At the transition-state theory on optB88-vdW//r2SCAN+rVV10 level, the reaction O-H* + MoOCl4 → O-MoOCl3* + HCl at a full inhibitor layer of (dimethylamino)trimethylsilane (bound by SiMe3(NMe2) + H* → SiC3H9* + C2H7N; 2.8 per nm²), less one molecule per cell, on a-SiO2 with an OH site density of 4.1 sites/nm² (1.45 nm² cell, gas at 10 Pa) (remark: not checked against measurements; one patch of a glass that a learned potential made; the slab has a lower form; with estimated vibrations) shows a lg(r_net / s⁻¹) per site, competing pathways excluded, T = 250 °C of -2.0, a lg(r_net / s⁻¹) per site, competing pathways excluded, T = 400 °C of -1.7 and a lg(r_net / s⁻¹) per site, competing pathways excluded, T = 550 °C of -1.4.